1. tetragonal Si3Ge(112) [diamond structure (110)]/cubic Si(110) heterointerface: r2SCAN+rVV10 (remark: not checked against measurements) valence offset (film less substrate) 0.25 eV, conduction offset (film less substrate) -0.04 eV; vs measured: the interface of Si with Si0.75Ge0.25: conduction band offset 20 meV (Si0.75Ge0.25's edge is the higher, film, SiGe compressively strained on unstrained Si, type II, heavily doped, uncertainty at least 60 meV, X-ray photoelectron spectroscopy); the interface of Si0.75Ge0.25 with Si: valence band offset 0.13 eV (Si0.75Ge0.25's edge is the higher)
2. R-3m RbDyO2(10-14) on Fd-3m Bi2Sn2O7(110): r2SCAN+rVV10 with HSE06 band edges (remark: 4f levels left out) valence offset (film less substrate) 0.42 eV